Calculated properties

Q: What does HSE06 on r²SCAN geometries give for an O atom (bonded to 2 In, 1 Ga and 1 Zn; 2.96 Å from the defect) at interstitial H (charge -1; as H on metal; nearest metals Zn at 1.7 Å, Zn at 1.8 Å, Zn at 2.9 Å, In at 3.0 Å and Ga at 3.6 Å) in amorphous InGaZnO4 of low density (5.24 g/cm³) (remark: such values missed their lab check; a learned potential made the glass; usually not the lowest form at this charge; includes a lasting rearrangement of the glass; the sign means little, as η is near 1)?
A: The C_Q(¹⁷O) is -2.30 MHz.

Q: What does LAK ΔSCF on r²SCAN geometries give for an O atom (neighbours Zn at 1.91 Å (which has 3 O), Zn at 1.94 Å (3 O), Zn at 1.95 Å (5 O), Zn at 1.95 Å (4 O); 2.49 Å from the defect) at an O vacancy holding one H (charge -1; as H on metal; the missing O was bonded to 4 Zn; nearest metals Zn at 1.4 Å, Zn at 1.6 Å, Zn at 1.8 Å, Zn at 2.2 Å and Zn at 3.6 Å) in a-GaZnO (Ga:Zn = 1:5) (remark: not checked against measurements; a learned potential made the glass; metals trap two of the electrons, and in HSE06 such forms are almost never as stable as charge +1; without the cell's charged background, about 0.2 eV higher per unit of positive charge)?
A: The ΔBE(O 1s) relative to the O mean in the defect-free film is -0.34 eV.

Task: estimate the DFT (r2SCAN) result for a Pt$_{\mathrm{Ge}}$ center in tetragonal GeSi$_{3}$ (No. 115) (ordered phase of the alloy).
Answer: r$_{min}$(Pt–Si), charge state q = +1 2.35 Å, Pt off-site displacement, q = +1 0.04 Å, r$_{min}$(Pt–Si), charge state q = 0 2.34 Å, Pt off-site displacement, q = 0 0.03 Å, r$_{min}$(Pt–Si), charge state q = -1 2.32 Å and Pt off-site displacement, q = -1 0.03 Å

Q: What does transition-state theory on optB88-vdW//r²SCAN+rVV10 give for the reaction O-H* + HfCl4 → O-HfCl3* + HCl at a full inhibitor layer of aniline (bound by aniline → C6H6N* + H*; 1.4 per nm²) on amorphous SiO$_{2}$ dried to 1.4 free OH per nm², with strained Si atoms exposed (at a gas pressure of 10 Pa, in a 1.45 nm² simulation cell) (remark: not checked against measurements; one patch of a glass that a learned potential made; the slab has a lower form; with estimated vibrations)?
A: The Arrhenius activation energy referenced to the adsorbed state at 250 °C is 0.56 eV, the common logarithm of the forward reaction rate coefficient (per second, from the adsorbed state) at 250 °C is 7.7, the log10(k$_{rev}$/s⁻¹) at 250 °C is 8.1, the Arrhenius activation energy for desorption of the gaseous product at 250 °C is 0.44 eV, the base-10 logarithm of the product desorption rate constant in s⁻¹ at 250 °C is 11.1 and the log10 of the reaction probability at 250 °C is 0.0.

Task: estimate the optB88-vdW//r²SCAN+rVV10 result for the reaction O-H* + Hf(NMe2)4 → O-Hf(NMe2)3* + HNMe2 (Hf(NMe2)4 = tetrakis(dimethylamido)hafnium) at a full inhibitor layer of pyrrole (bound by pyrrole + OH* → C4H4N* + H2O; 3.3 per nm²), less one molecule per cell, on amorphous HfO2 with 6.7 OH per nm² (1.19 nm² cell) (remark: not checked against measurements; one patch of a glass that a learned potential made).
Answer: reaction energy to the adsorbed products, relative to the separated reactants -2.58 eV and ΔE$_{rxn}$ (separated reactants → separated products) -1.13 eV

Task: estimate the harmonic transition-state theory on RPBE//rev-vdW-DF2 result for the reaction cyclo[C(CHCH2)CHCH(O)CHCHCH]* → cyclo[C(CCH2)CHCH(O)CHCHCH]* + H* on Mo(111).
Answer: log10 of the forward rate constant in s⁻¹ at 200 °C 5.6, log10 of the forward rate constant in s⁻¹ at 300 °C 6.9, log10 of the forward rate constant in s⁻¹ at 400 °C 7.9 and log10 of the backward rate constant in site⁻¹ s⁻¹ at 300 °C and unit coverages 6.8

Task: estimate the ωB97M-V//ωB97X-D3(BJ) result for gaseous ScCp (name: (cyclopentadienyl)scandium).
Answer: Sc 4s contribution to the hole orbital after ionisation without geometry relaxation 86 %, weight of the vertical-ionisation hole orbital outside the span of the occupied free-atom shells 10 % and r.m.s. radius of the orbital that loses an electron on vertical ionisation 2.1 Å

Q: What does PBEsol ΔSCF on r²SCAN+rVV10 geometries give for a Co atom (in C10H10Co2O4; bonded to 3 C and Co, and to 4 Ir of the surface) of reacted dicobalt hexacarbonyl tert-butylacetylene (split into C10H10Co2O4 (on Ir), CO (on Ir and O) and CO2 (with O from the slab, with no bond to the surface)) on O-covered Ir(111) (0.25 ML, fcc sites, 2×2) (surface coverage 0.98 nm⁻²) (remark: its lab check passed, but had no case like this; its calibration, in a metal, may not carry over; other products may be lower; less sure for a transition metal in a compound)?
A: The binding energy of the Co 2p3/2 photoemission line (zero at the Fermi level, calibrated using one measured line) is 778.93 eV.